Computed values

Q: What does PBEsol give for Al4NiPtRu2 (P4mm)?
A: The elastic tensor component C33 is 348.8 GPa, the elastic tensor component C44 is 109.1 GPa, the ν_VRH is 0.293, the v_L (polycrystal) is 6.082 km s⁻¹, the polycrystalline transverse sound velocity is 3.289 km s⁻¹ and the Debye temperature from elastic constants is 463.7 K.